First-principles data

Ta3ScC4 in Cmmm, orthorhombic | DFT-r2SCAN | electrons per atom (filled shells, Sc 3d): 1.9 | electrons per atom (filled shells, Ta 5d): 3.6 | electrons per atom (filled shells, C 2p): 3.4 | band centre from the Fermi level (filled shells, C 2p): -4.18 eV